Simulation summary

Ir1 Si1 [#62], Os solute, rich limits set by the pure elements or spontaneous vacancies, ignoring other compounds / r2SCAN (remark: not checked against measurements) / equilibrium interstitial diffusion activation energy Q in the Ir-rich limit, measured from its lowest-energy site: 4.04 eV / equilibrium interstitial diffusion activation energy Q in the Si-rich limit, measured from its lowest-energy site: 5.50 eV
Ni3 Si1 [#221], Mg solute, rich limits set by the pure elements or spontaneous vacancies, ignoring other compounds / PBEsol on r2SCAN geometries (remark: not checked against measurements) / equilibrium interstitial diffusion activation energy Q in the Ni-rich limit, measured from its lowest-energy site: 6.08 eV / equilibrium interstitial diffusion activation energy Q in the Si-rich limit, measured from its lowest-energy site: 5.65 eV
Mo1 N1 [#62], Na solute, rich limits set by the pure elements or spontaneous vacancies, ignoring other compounds / PBEsol on r2SCAN geometries (remark: not checked against measurements; the perfect host can distort, which makes this less sure; this route is in doubt) / equilibrium interstitial diffusion activation energy Q in the Mo-rich limit, measured from its lowest-energy site: 9.44 eV / equilibrium interstitial diffusion activation energy Q in the N-rich limit, measured from its lowest-energy site: 10.51 eV
RhSi [Pnma], dissolved Cr, rich limits set by the pure elements or spontaneous vacancies, ignoring other compounds / RPBE on r2SCAN geometries (remark: not checked against measurements) / equilibrium interstitial diffusion activation energy Q in the Rh-rich limit, measured from its lowest-energy site: 2.74 eV / equilibrium interstitial diffusion activation energy Q in the Si-rich limit, measured from its lowest-energy site: 3.98 eV
TiSi2 [Cmcm], dissolved Ta, rich limits set by the pure elements or spontaneous vacancies, ignoring other compounds / PBEsol on r2SCAN geometries (remark: not checked against measurements) / equilibrium interstitial diffusion activation energy Q in the Ti-rich limit, measured from its lowest-energy site: 6.35 eV / equilibrium interstitial diffusion activation energy Q in the Si-rich limit, measured from its lowest-energy site: 8.02 eV
Si2 Zr1 [#63], Ga solute, rich limits set by the pure elements or spontaneous vacancies, ignoring other compounds / optB86b-vdW on r2SCAN geometries (remark: not checked against measurements) / equilibrium interstitial diffusion activation energy Q in the Zr-rich limit, measured from its lowest-energy site: 4.97 eV / equilibrium interstitial diffusion activation energy Q in the Si-rich limit, measured from its lowest-energy site: 3.96 eV
C1 Mo1 [#187], Re solute, rich limits set by the pure elements or spontaneous vacancies, ignoring other compounds / PBEsol on r2SCAN geometries (remark: not checked against measurements) / equilibrium interstitial diffusion activation energy Q in the Mo-rich limit, measured from its lowest-energy site: 11.88 eV / equilibrium interstitial diffusion activation energy Q in the C-rich limit, measured from its lowest-energy site: 12.33 eV
Mo1 P1 [#187], Fe solute, rich limits set by the pure elements or spontaneous vacancies, ignoring other compounds / RPBE on r2SCAN geometries (remark: not checked against measurements) / equilibrium interstitial diffusion activation energy Q in the Mo-rich limit, measured from its lowest-energy site: 3.51 eV / equilibrium interstitial diffusion activation energy Q in the P-rich limit, measured from its lowest-energy site: 4.76 eV
Ru1 Si1 [#221], Ga solute, rich limits set by the pure elements or spontaneous vacancies, ignoring other compounds / optB86b-vdW on r2SCAN geometries (remark: not checked against measurements; this route is in doubt) / equilibrium interstitial diffusion activation energy Q in the Ru-rich limit, measured from its lowest-energy site: 7.79 eV / equilibrium interstitial diffusion activation energy Q in the Si-rich limit, measured from its lowest-energy site: 7.19 eV
Mo1 Si2 [#139], Sb solute, rich limits set by the pure elements or spontaneous vacancies, ignoring other compounds / r2SCAN (remark: not checked against measurements; may not be converged with the cell's size; this route is in doubt) / equilibrium interstitial diffusion activation energy Q in the Mo-rich limit, measured from its lowest-energy site: 8.97 eV / equilibrium interstitial diffusion activation energy Q in the Si-rich limit, measured from its lowest-energy site: 8.26 eV
N1 W1 [#221], Mg solute, rich limits set by the pure elements or spontaneous vacancies, ignoring other compounds / RPBE on r2SCAN geometries (remark: not checked against measurements; this route is in doubt) / equilibrium interstitial diffusion activation energy Q in the W-rich limit, measured from its lowest-energy site: 7.20 eV / equilibrium interstitial diffusion activation energy Q in the N-rich limit, measured from its lowest-energy site: 7.20 eV
B2 Hf1 [#191], Pt solute, rich limits set by the pure elements or spontaneous vacancies, ignoring other compounds / r2SCAN (remark: not checked against measurements; may not be converged with the cell's size; this route is in doubt) / equilibrium interstitial diffusion activation energy Q in the Hf-rich limit, measured from its lowest-energy site: 10.50 eV / equilibrium interstitial diffusion activation energy Q in the B-rich limit, measured from its lowest-energy site: 10.24 eV
Co1 Si2 [#225], Pd solute, rich limits set by the pure elements or spontaneous vacancies, ignoring other compounds / RPBE on r2SCAN geometries (remark: not checked against measurements; this route is in doubt) / equilibrium interstitial diffusion activation energy Q in the Co-rich limit, measured from its lowest-energy site: 2.55 eV / equilibrium interstitial diffusion activation energy Q in the Si-rich limit, measured from its lowest-energy site: 3.17 eV
TiSi [Pnma], dissolved Co, rich limits set by the pure elements or spontaneous vacancies, ignoring other compounds / optB86b-vdW on r2SCAN geometries (remark: not checked against measurements) / equilibrium interstitial diffusion activation energy Q in the Ti-rich limit, measured from its lowest-energy site: 3.63 eV / equilibrium interstitial diffusion activation energy Q in the Si-rich limit, measured from its lowest-energy site: 2.42 eV
Mo2C [Pbcn], dissolved Li, rich limits set by the pure elements or spontaneous vacancies, ignoring other compounds / PBEsol on r2SCAN geometries (remark: not checked against measurements) / equilibrium interstitial diffusion activation energy Q in the Mo-rich limit, measured from its lowest-energy site: 3.63 eV / equilibrium interstitial diffusion activation energy Q in the C-rich limit, measured from its lowest-energy site: 3.93 eV
ZrC [Fm-3m], dissolved Rh, rich limits set by the pure elements or spontaneous vacancies, ignoring other compounds / optB86b-vdW on r2SCAN geometries (remark: not checked against measurements) / equilibrium interstitial diffusion activation energy Q in the Zr-rich limit, measured from its lowest-energy site: 4.64 eV / equilibrium interstitial diffusion activation energy Q in the C-rich limit, measured from its lowest-energy site: 5.32 eV
N1 Nb1 [#187], Sb solute, rich limits set by the pure elements or spontaneous vacancies, ignoring other compounds / r2SCAN (remark: not checked against measurements; this route is in doubt) / equilibrium interstitial diffusion activation energy Q in the Nb-rich limit, measured from its lowest-energy site: 11.87 eV / equilibrium interstitial diffusion activation energy Q in the N-rich limit, measured from its lowest-energy site: 14.52 eV
C1 Ti1 [#225], Ir solute, rich limits set by the pure elements or spontaneous vacancies, ignoring other compounds / optB86b-vdW on r2SCAN geometries (remark: not checked against measurements) / equilibrium interstitial diffusion activation energy Q in the Ti-rich limit, measured from its lowest-energy site: 6.64 eV / equilibrium interstitial diffusion activation energy Q in the C-rich limit, measured from its lowest-energy site: 7.50 eV
C1 Ta1 [#225], Rh solute, rich limits set by the pure elements or spontaneous vacancies, ignoring other compounds / r2SCAN (remark: not checked against measurements) / equilibrium interstitial diffusion activation energy Q in the Ta-rich limit, measured from its lowest-energy site: 6.98 eV / equilibrium interstitial diffusion activation energy Q in the C-rich limit, measured from its lowest-energy site: 7.61 eV
C1 W1 [#187], Cr solute, rich limits set by the pure elements or spontaneous vacancies, ignoring other compounds / optB86b-vdW on r2SCAN geometries (remark: not checked against measurements) / equilibrium interstitial diffusion activation energy Q in the W-rich limit, measured from its lowest-energy site: 9.45 eV / equilibrium interstitial diffusion activation energy Q in the C-rich limit, measured from its lowest-energy site: 9.94 eV
Mo3 Si1 [#223], Ga solute, rich limits set by the pure elements or spontaneous vacancies, ignoring other compounds / r2SCAN (remark: not checked against measurements) / equilibrium interstitial diffusion activation energy Q in the Mo-rich limit, measured from its lowest-energy site: 8.26 eV / equilibrium interstitial diffusion activation energy Q in the Si-rich limit, measured from its lowest-energy site: 6.94 eV
N1 Ta1 [#189], Co solute, rich limits set by the pure elements or spontaneous vacancies, ignoring other compounds / optB86b-vdW on r2SCAN geometries (remark: not checked against measurements; may not be converged with the cell's size; this route is in doubt) / equilibrium interstitial diffusion activation energy Q in the Ta-rich limit, measured from its lowest-energy site: 3.91 eV / equilibrium interstitial diffusion activation energy Q in the N-rich limit, measured from its lowest-energy site: 6.59 eV
ZrB2 [P6/mmm], dissolved Re, rich limits set by the pure elements or spontaneous vacancies, ignoring other compounds / r2SCAN (remark: not checked against measurements; may not be converged with the cell's size; this route is in doubt) / equilibrium interstitial diffusion activation energy Q in the Zr-rich limit, measured from its lowest-energy site: 9.61 eV / equilibrium interstitial diffusion activation energy Q in the B-rich limit, measured from its lowest-energy site: 12.81 eV
N1 Zr1 [#225], Ir solute, rich limits set by the pure elements or spontaneous vacancies, ignoring other compounds / RPBE on r2SCAN geometries (remark: not checked against measurements) / equilibrium interstitial diffusion activation energy Q in the Zr-rich limit, measured from its lowest-energy site: 6.37 eV / equilibrium interstitial diffusion activation energy Q in the N-rich limit, measured from its lowest-energy site: 6.43 eV
Ni1 Si2 [#225], Mo solute, rich limits set by the pure elements or spontaneous vacancies, ignoring other compounds / optB86b-vdW on r2SCAN geometries (remark: not checked against measurements; this route is in doubt) / equilibrium interstitial diffusion activation energy Q in the Ni-rich limit, measured from its lowest-energy site: 5.11 eV / equilibrium interstitial diffusion activation energy Q in the Si-rich limit, measured from its lowest-energy site: 5.11 eV
Hf [P63/mmc], dissolved Fe / RPBE on r2SCAN geometries (remark: the same calculation in r2SCAN missed its lab check) / equilibrium activation enthalpy of interstitial diffusion, with its most stable site as the zero of energy: 0.80 eV
C1 Ta2 [#164], Ti solute, rich limits set by the pure elements or spontaneous vacancies, ignoring other compounds / RPBE on r2SCAN geometries (remark: not checked against measurements; a lower, disordered structure isn't counted; this route is in doubt) / equilibrium interstitial diffusion activation energy Q in the Ta-rich limit, measured from its lowest-energy site: 9.12 eV / equilibrium interstitial diffusion activation energy Q in the C-rich limit, measured from its lowest-energy site: 10.11 eV